Within r2SCAN+rVV10, monoclinic Mg3Ag2I8 (space group C2/m, No. 12) is found to have an atomic volume of 33.8 Å^3/atom.
monoclinic Nb2NiCa2O8 (space group C2/c, No. 15) was studied in r2SCAN+U, where its average Bader volume per Ca atom equals 11.3 Å^3, its average Bader volume per Ni atom equals 9.5 Å^3, its average Bader volume per Nb atom equals 9.6 Å^3 and its average Bader volume per O atom equals 13.2 Å^3.
Within r²SCAN, hexagonal Bi6Ti6Zr (space group P6/mmm, No. 191) is found to have an average Bader volume per Zr atom of 18.4 Å^3, an average Bader volume per Ti atom of 13.2 Å^3 and an average Bader volume per Bi atom of 30.6 Å^3.
monoclinic Nb2Ta4C3P3 (space group C2/c, No. 15) was studied in r²SCAN, where its Ta 5d PDOS per atom integrated over occupied states equals 3.9, its tantalum 5d band centre (filled states only, Fermi level at zero) equals -4.38 eV, its Nb 4d PDOS per atom integrated over occupied states equals 4.2, its niobium 4d band centre (filled states only, Fermi level at zero) equals -4.05 eV, its C 2p PDOS per atom integrated over occupied states equals 3.3 and its carbon 2p band centre (filled states only, Fermi level at zero) equals -5.19 eV.